Simulation summary

When Ga2AsP (001) contacted by PdTe2 is calculated with DFT-r2SCAN, the interface energy is 0.45 J/m². We ran DFT-r2SCAN on β-Ga2O3 (001) contacted by PdCu3 and found that its interface energy is 1.73 J/m². When Ni4B3 on AlAs(110) is calculated with DFT-r2SCAN, the interface energy is 1.21 J/m². We ran DFT-r2SCAN on Ta2C on 4H-SiC(000-1) and found that its interface energy is 1.34 J/m². When β-Ga2O3 (100) contacted by MgLa is calculated with DFT-r2SCAN, the interface energy is -4.99 J/m². We ran DFT-r2SCAN on SiGe (100) contacted by ZrRuSi and found that its interface energy is 0.80 J/m². When AlGaN2 (0001) contacted by VPd3 is calculated with DFT-r2SCAN, the interface energy is 1.47 J/m². When diamond (110) contacted by HfNi2Ga is calculated with DFT-r2SCAN, the interface energy is 3.53 J/m². When Sn on O-terminated diamond(001) is calculated with DFT-r2SCAN, the interface energy is -1.98 J/m². We ran DFT-r2SCAN on Si (111) contacted by Zr2Si, with P segregated at the interface and found that its interface energy is 0.49 J/m². We ran DFT-r2SCAN on Si (111) contacted by TiAl3 and found that its interface energy is 1.06 J/m². We ran DFT-r2SCAN on AlGaN2 (0001) contacted by Be and found that its interface energy is -0.32 J/m². When Si (111) contacted by Ti2Pd3 is calculated with DFT-r2SCAN, the interface energy is -0.29 J/m². We ran DFT-r2SCAN on Si (100) contacted by GdSi2, with La segregated at the interface and found that its interface energy is 0.34 J/m². When Si (111) contacted by TaRu is calculated with DFT-r2SCAN, the interface energy is -0.13 J/m². When InGaP2 (001) contacted by Pt2Ga3 is calculated with DFT-r2SCAN, the interface energy is 0.86 J/m². When Nb4N5 on InGaAs2(001) is calculated with DFT-r2SCAN, the interface energy is 1.65 J/m². When Mo3S4 on SiGe(001) is calculated with DFT-r2SCAN, the interface energy is 0.77 J/m². We ran DFT-r2SCAN on ZnO (000-1) contacted by YIr2 and found that its interface energy is -2.95 J/m². We ran DFT-r2SCAN on CdS (0001) contacted by Os and found that its interface energy is 1.75 J/m². When InP (110) contacted by Ni2B is calculated with DFT-r2SCAN, the interface energy is 1.08 J/m². When AlGaAs2 (001) contacted by VPt2 is calculated with DFT-r2SCAN, the interface energy is 0.74 J/m². When CoSi2 on InAlAs2(110) is calculated with DFT-r2SCAN, the interface energy is 1.53 J/m². We ran DFT-r2SCAN on CdS (10-10) contacted by Y and found that its interface energy is -4.45 J/m².